r2SCAN gives an In atom (with a share of the trapped electrons; neighbours O at 2.20, 2.20, 2.26, 2.27 and 2.42 Å; nearest metal In at 2.84 Å; 3.72 Å from the defect) at interstitial H (charge -1; as a hydroxyl; nearest metals In at 2.5 Å, In at 2.6 Å, In at 2.7 Å, Ga at 2.8 Å and Ga at 3.1 Å) in amorphous indium-gallium oxide (2:1 In:Ga) (remark: such values missed their lab check, which had only other elements; a learned potential made the glass; metals trap two of the electrons, and in HSE06 such forms are almost never as stable as charge +1; includes a lasting rearrangement of the glass; the sign means little, as η is near 1) a quadrupole coupling C_Q of ¹¹⁵In of -209 MHz and a field-gradient asymmetry η of 0.94.
r2SCAN gives an In atom (bonded to 6 O at 2.07 to 2.27 Å) in amorphous multicomponent oxide with In, Ga and Zn cations in a mole ratio of 2:3:1 (melt-quench model no. 3, without defects) (remark: such values missed their lab check, which had only other elements; a learned potential made the glass) a quadrupole coupling C_Q of ¹¹⁵In of -78 MHz and a field-gradient asymmetry η of 0.85.
HSE06 on r2SCAN geometries predicts that an In atom (bonded to 5 O at 2.05 to 2.22 Å) in amorphous multicomponent oxide with In, Ga and Zn cations in a mole ratio of 3:2:1 (melt-quench model no. 4, without defects) (remark: such values missed their lab check, which had only other elements; a learned potential made the glass) has a quadrupole coupling C_Q of ¹¹⁵In of 248 MHz.
r2SCAN gives an In atom (bonded to 5 O; 3.75 Å from the defect) at interstitial H (charge -1; as a hydroxyl; nearest metals In at 2.7 Å, In at 2.8 Å, Zn at 2.9 Å, In at 3.2 Å and In at 3.3 Å) in amorphous multicomponent oxide with In, Ga and Zn cations in a mole ratio of 10:1:1 (remark: such values missed their lab check, which had only other elements; a learned potential made the glass; it may ionize in a larger cell; metals trap two of the electrons, and in HSE06 such forms are almost never as stable as charge +1) a quadrupole coupling C_Q of ¹¹⁵In of -196 MHz and a field-gradient asymmetry η of 0.43.
HSE06 on r2SCAN geometries predicts that an In atom (bonded to 6 O at 2.05 to 2.34 Å) in amorphous multicomponent oxide with In, Ga and Zn cations in a mole ratio of 3:1:1 (melt-quench model no. 7, without defects) (remark: such values missed their lab check, which had only other elements; a learned potential made the glass) has a quadrupole coupling C_Q of ¹¹⁵In of -312 MHz.
LAK on r2SCAN geometries gives an In atom (bonded to 6 O; 3.70 Å from the defect) at interstitial H (charge -1; as H on metal; nearest metals Zn at 1.6 Å, In at 1.9 Å, Ga at 2.8 Å, In at 2.9 Å and Ga at 3.0 Å) in amorphous In-Ga-Zn oxide (In:Ga:Zn = 4:1:1) (remark: such values missed their lab check, which had only other elements; a learned potential made the glass; usually not the lowest form at this charge; includes a lasting rearrangement of the glass; the sign means little, as η is near 1) a quadrupole coupling C_Q of ¹¹⁵In of -106 MHz.
LAK on r2SCAN geometries predicts that an In atom (bonded to 5 O; to 6 O without the defect; 2.84 Å from the defect) at an O vacancy holding one H (charge +1; as H on metal; the missing O was bonded to 1 In and 2 Ga; nearest metals Ga at 1.6 Å, Ga at 2.8 Å, In at 2.8 Å, In at 2.9 Å and Zn at 3.2 Å) in amorphous multicomponent oxide with In, Ga and Zn cations in a mole ratio of 1:2:1 (remark: such values missed their lab check, which had only other elements; a learned potential made the glass) has a quadrupole coupling C_Q of ¹¹⁵In of 317 MHz.
r2SCAN predicts that an In atom (bonded to 5 O; 3.98 Å from the defect) at an O vacancy (charge +2; the missing O was bonded to 4 In; nearest metals In at 2.2 Å, In at 2.3 Å, In at 2.4 Å, In at 2.8 Å and Zn at 3.2 Å) in amorphous indium-zinc oxide (1:1 In:Zn) (remark: such values missed their lab check, which had only other elements; a learned potential made the glass) has a quadrupole coupling C_Q of ¹¹⁵In of 224 MHz and a field-gradient asymmetry η of 0.13.